Simulation summary

With DFT (LDA), we obtain for CaMg$_3$Mo$_4$O$_{16}$ [C2, No. 5] (remark: doubtful: it includes the strain energy of another functional's geometry) an E$_{mix}$ (ref. MgMoO$_4$ and CaMoO$_4$, both P2/c) of 15.29 meV/atom.